Simulation summary

| compound | system | functional | remark | result |
|---|---|---|---|---|
| decomposition of surface-bound MoCl₄ to surface-bound MoCl₃ and Cl on Mo(110) with 10.7 coadsorbed Si atoms per nm² | 1.12 nm² cell | optB88-vdW//rev-vdW-DF2 | the same calculation in rev-vdW-DF2 missed its lab check on clean surfaces' barriers | activation barrier from the adsorbed reactant 0.04 eV; energy of the transition state relative to the gas-phase reactant -2.21 eV; energy of the transition state less that on the clean surface, both relative to the gas 3.26 eV |
| RuO₄(a) → RuO₃(a) + O(a) on the Ru(0001) facet | - | rev-vdW-DF2 | this method missed its lab check; it probably has a faster way to split; the saddle is mainly another motion than the bond's breaking; further bonds break past the saddle | activation barrier from the adsorbed reactant 0.13 eV; energy of the transition state relative to the gas-phase reactant -4.57 eV |
| CH₃NCH* → CH₃N* + CH* on Al/Ni-terminated NiAl(110) | - | rev-vdW-DF2 | this method missed its lab check | activation barrier from the adsorbed reactant 1.03 eV |
| reaction Ti(N(CH3)2)Cl* → Ti(N(CH3)2)* + Cl* on Si-terminated C54-TiSi2(111) | - | optB88-vdW//rev-vdW-DF2 | the same calculation in rev-vdW-DF2 missed its lab check | activation barrier from the adsorbed reactant 0.80 eV |
| SiBr₂Cl_ads → SiBr₂_ads + Cl_ads on silicon-terminated tetragonal WSi₂(112) | - | RPBE//rev-vdW-DF2 | - | activation barrier from the adsorbed reactant 0.55 eV |
| CH₂CNC* → CH₂C* + CN* on Ni(111) | - | rev-vdW-DF2 | this method missed its lab check | activation barrier from the adsorbed reactant 0.42 eV |
| Ir(CH₂CHCH₂)₃(a) → Ir(CH₂CHCH₂)₂(CH₂CCH₂)(a) + H(a) on the Ir(111) facet | - | r2SCAN+rVV10//rev-vdW-DF2 | the same calculation in rev-vdW-DF2 missed its lab check | activation barrier from the adsorbed reactant 0.33 eV; energy of the transition state relative to the gas-phase reactant -1.38 eV |
| decomposition of chemisorbed or physisorbed CH₂NCCH to surface-bound CH₂NCC and H on Ni/Si-terminated NiSi(111) | - | rev-vdW-DF2 | this method missed its lab check; the surface itself rearranges; the barrier may be too low, as DFT didn't follow the whole path | activation barrier from the adsorbed reactant 1.67 eV; energy of the transition state relative to the gas-phase reactant -2.08 eV |
| SiClI* dissociation to SiCl* + I* on Ni-terminated δ-Ni₂Si(100) (cell axes ordered b < a < c) | - | optB88-vdW//rev-vdW-DF2 | the same calculation in rev-vdW-DF2 missed its lab check; an adsorbate has partly split; the saddle has no imaginary mode on a rigid slab | activation barrier from the adsorbed reactant 0.39 eV |
| CH₂CHCHO(a) → CH₂CHCO(a) + H(a) on the Rh(111) facet | - | RPBE//rev-vdW-DF2 | - | activation barrier from the adsorbed reactant 0.30 eV; energy of the transition state relative to the gas-phase reactant -0.47 eV |
| decomposition of surface-bound CH₃NC to CH₂NC* and H* on Ru/Si-terminated CsCl-type RuSi (110) | - | optB88-vdW//rev-vdW-DF2 | the same calculation in rev-vdW-DF2 missed its lab check | activation barrier from the adsorbed reactant 1.42 eV |